Computed values

## CuAu4Zn7 (space group P-1)
r²SCAN results
shortest Zn–Zn bond length: 2.58 Å
shortest Cu–Au distance: 2.61 Å
shortest Cu–Zn distance: 2.61 Å
shortest Au–Zn distance: 2.64 Å

## CrSc₂Si₂ (space group No. 12)
r²SCAN results
shortest Si–Si bond length: 2.39 Å
shortest Cr–Si distance: 2.41 Å
shortest Sc–Si distance: 2.77 Å

## FeTl₃F₆ (space group No. 14)
r²SCAN+U results
shortest Fe–F distance: 1.95 Å
shortest Tl–F distance: 2.69 Å

## Ni₄Fe (space group No. 71)
r²SCAN results
shortest Ni–Ni bond length: 2.45 Å
shortest Fe–Fe bond length: 2.48 Å

## Ba2UNbO6 (space group C2/m)
r²SCAN+U results
shortest Nb–O distance: 2.05 Å
shortest U–O distance: 2.24 Å
shortest Ba–O distance: 2.82 Å

## Ga₃Au₂Mg₃ (space group No. 63)
r²SCAN results
shortest Ga–Ga bond length: 2.55 Å
shortest Au–Ga distance: 2.56 Å
shortest Mg–Ga distance: 2.73 Å
shortest Mg–Au distance: 2.81 Å

## Sm4Pd4Si3 (space group C2/c)
r²SCAN results
shortest Pd–Si distance: 2.43 Å
shortest Sm–Pd distance: 3.00 Å

## TiAlCa₂O₆ (space group No. 12)
r²SCAN results
shortest Al–O distance: 1.87 Å
shortest Ti–O distance: 1.93 Å
shortest Ca–O distance: 2.39 Å

## BaNiC2 (space group Amm2)
r²SCAN results
shortest C–C bond length: 1.32 Å
shortest Ni–C distance: 2.01 Å
shortest Ba–C distance: 2.97 Å

## Au₄PtPd₇ (space group No. 2)
r²SCAN results
shortest Pd–Au distance: 2.76 Å
shortest Pd–Pd bond length: 2.76 Å
shortest Pd–Pt distance: 2.79 Å

## BaCuSi2 (space group Pmmn)
r²SCAN results
shortest Cu–Si distance: 2.41 Å
shortest Ba–Si distance: 3.27 Å

## W₈SrO₂₄ (space group No. 121)
r²SCAN+U results
shortest W–O distance: 1.79 Å
shortest Sr–O distance: 2.66 Å

## Ce₂RbCl₆ (space group No. 15)
r²SCAN+U results
shortest Ce–Cl distance: 2.89 Å
shortest Rb–Cl distance: 3.29 Å

## Al₄AgPdSr₂ (space group No. 38)
r²SCAN results
shortest Pd–Al distance: 2.54 Å
shortest Ag–Al distance: 2.62 Å
shortest Sr–Pd distance: 3.12 Å
shortest Sr–Ag distance: 3.17 Å

## Rh₃TaSc₂ (space group No. 65)
r²SCAN results
shortest Ta–Rh distance: 2.68 Å
shortest Sc–Rh distance: 2.78 Å

## NiTa8Se8 (space group Pnma)
r²SCAN results
shortest Ni–Ta distance: 2.47 Å
shortest Ta–Se distance: 2.58 Å

## GaPd₄Sc (space group No. 12)
r²SCAN results
shortest Pd–Ga distance: 2.63 Å
shortest Sc–Pd distance: 2.69 Å

## AuAg₃Sr₄ (space group No. 25)
r²SCAN results
shortest Ag–Ag bond length: 2.88 Å
shortest Ag–Au distance: 2.92 Å
shortest Sr–Ag distance: 3.31 Å
shortest Sr–Au distance: 3.31 Å

## VZnO₃ (space group No. 62)
r²SCAN+U results
shortest V–O distance: 1.84 Å
shortest Zn–O distance: 2.00 Å

## InAgCa (space group No. 62)
r²SCAN results
shortest Ag–In distance: 2.83 Å
shortest Ca–Ag distance: 3.21 Å

## Ni8B2As (space group C2/m)
r²SCAN results
shortest Ni–B distance: 2.04 Å
shortest Ni–As distance: 2.31 Å

## AlPO₄ (space group No. 63)
r²SCAN results
shortest P–O distance: 1.51 Å
shortest Al–O distance: 1.81 Å

## EuRbTe₂O₈ (space group No. 15)
r²SCAN results
shortest Te–O distance: 1.84 Å
shortest Eu–O distance: 2.24 Å
shortest Rb–O distance: 2.86 Å

## Sr2AgPuO6 (space group C2/m)
r²SCAN+U results
shortest Pu–O distance: 1.99 Å
shortest Ag–O distance: 2.31 Å
shortest Sr–O distance: 2.48 Å